Simulation summary

Ge7S3Se4 in R3m, ordered, space group R3m, 14% unlike pairs / DFT (PBEsol) / mass per unit volume: 5.249 g/cc / mean nearest-neighbour distance: 2.614 Å / cell length a: 3.852 Å / unit-cell parameter c: 67.99 Å
O8Ti3Zr in Cmmm / vdW-DF (remark: doubtful) / effective mass of electrons: 1.06 m0
GeO2SiSr6 in Pmma, ε_biax = +2.4% in the (001) plane, all other strains zero / rVV10 / calculated bandgap energy: 0.21 eV
Nb2Re2Se7Te in Pm, (001) in-plane biaxial strain of -1.5% / PBE+D3(BJ) / mean atomic volume: 20.2 A^3/atom
Ge4S3SeTe4 in P3m1 / DFT (PBE) / density of electronic states g(E) within roughly 0.4 eV on either side of the Fermi level: 0.610 states/eV per atom
Mn2SSe in P3m1 / MACE-MPA-0 (machine-learned potential) / shear modulus (VRH average): 13.45 GPa / Hill Young's modulus E_H: 36.25 GPa / C11: 57.43 GPa / C12: 32.01 GPa / C13: 29.11 GPa / C33: 62.31 GPa
LaLuO8V2 in I-4m2 / DFT (r2SCAN) / effective mass of electrons: 1.23 m0
GaIn3S2Se2 in P3m1 / DFT (LDA) / hole eff. mass (directional harmonic avg.): 0.235 m0
CuAu-ordered Ga2PAs in P-4m2 / DFT (LDA) / configurational energy (R3m ordering taken as zero): -1.680 meV atom⁻¹
Mg3SSeTe in P3m1 / SevenNet-0 (machine-learned potential) / lowest optical phonon frequency at Γ (imaginary shown as negative): 47.99 cm⁻¹
NaLiMn2S4 in Pm, -3% biaxial strain in the (001) plane / DFT (PBE) / net spin moment: 1.00 μB per atom
AlO6Pb2Ta in P4/mmm, (001) in-plane biaxial strain of -0.5% / DFT (PBE) / hole eff. mass (directional harmonic avg.): 0.517 m0 / ΔE vs. the undeformed cell: 0.772 meV atom⁻¹ / average in-plane stress (tensile positive): -1.735 GPa
AgCl8CuIn2 in P-4 / DFT (PBEsol) / E_form: -0.88 eV/atom
Co2La2O3Se2 in I4/mmm, AFM, alternating (101) planes / DFT (PBEsol) (remark: doubtful) / density of electronic states g(E) within roughly 0.2 eV on either side of the Fermi level: 0.630 states/eV per atom / E − E(FM start): -84.10 meV per Co atom
MgZnSe2 in R-3m, at 0.5 GPa / PET-MAD-S 1.6 (machine-learned potential) / lowest optical phonon frequency at Γ (imaginary shown as negative): 67.00 cm⁻¹
BaCaNb2O6 in P4/mmm, -0.75% biaxial strain in the (110) plane / DFT (PBEsol) / ΔE vs. the undeformed cell: 1.484 meV atom⁻¹ / average in-plane stress (tensile positive): -2.263 GPa